Calculated properties

We ran MS1 on Zr4CN2 in #74 (remark: doubtful: it includes the strain energy of another functional's geometry) and found that its ΔH_mix relative to Zr4N3 (Cmmm) and Zr4C3 (Cmmm) is -19.34 meV atom⁻¹.